{"formula": "Pd8Al", "sg": "I4/mmm", "xc": "MGGAC", "computed electronic band gap [eV]": 0.00}
{"formula": "HfIr5Al4", "sg": "P4/mmm, #123", "case": "(110) face, 6.3 Å thin film", "xc": "hybrid DFT (HSE06)", "computed electronic band gap [eV]": 0.00}
{"formula": "Sr2Ni2Sb2N", "sg": "P-1, #2", "xc": "DFT (r2SCAN)", "computed electronic band gap [eV]": 0.00}
{"formula": "TiVW", "sg": "P4/nmm", "case": "(100) surface, 7.7 Å film", "xc": "hybrid DFT (HSE06)", "computed electronic band gap [eV]": 0.00}